Computed values

formula, space group, system, theory, remark, result
Sn₃Si₅C₆Ge₂, P1, "P incorporated on the C sublattice (P_C) (site 4 of 6), 1/12 substitution", MS-B86bl, doubtful: it includes the strain energy of another functional's geometry, substitutional energy 0.40 eV
IrAsTe(110) surface, P2₁/c, film 13.1 angstroms in thickness, SCAN+rVV10, doubtful: it includes the strain energy of another functional's geometry, surface energy per unit area 1.77 J/m^2
ScTaCo2Bi2, Pmn21, "(100) surface, 8.6 Å film", HISS+SOC, -, ionization potential (IP) 4.37 eV
Pt2CuAl, I4/mmm, "(100) surface, 9.9 Å film", DFT-LDA, -, electron work function 5.23 eV
Sn₅STe₄(112̄0) surface, R3̄m, film 4.4 angstroms in thickness, GGA-PBEsol, -, ionization potential (IP) 4.65 eV
Y4Ir7Ge6, Im-3m, -, optB88-vdW, -, density of states within about 0.4 eV of the Fermi energy 0.381 states/eV per atom
WMo3C4, Pmn21, "(100) surface, 7.2 Å film", HSE, "doubtful: the k-mesh, or the interpolation on it, may be too coarse", density of states within about 0.2 eV of the Fermi energy 0.248 states/eV per atom
Y₂Cs₂S₃Te, P3m1, -, r2SCAN+D3(BJ), -, electron effective mass m* 0.51 m_0